First-principles data

crystal & theory & remark & thermochemical threshold energy at 0 K [eV] \\
\hline
EI fragmentation ScCl3(CO) + e⁻ → [CO]⁺ + ScCl3 + 2e⁻ (gas phase) & PBE0-D3(BJ)//ωB97X-D3(BJ) & not checked against measurements & 14.66 \\